crystal; system; functional; remark; removal energy at the easiest site found, with any ligands taken from the surface [eV]
initially bare Si(100), with buckled dimers (p(2×2)), after adsorbing 10.2 Br per nm²; removal of one surface atom as SiBr2(g), 1.18 nm² cell; RPBE//r2SCAN+rVV10; "not checked against measurements; a rebuilt layer, which a real surface needn't reach; an upper bound"; 0.47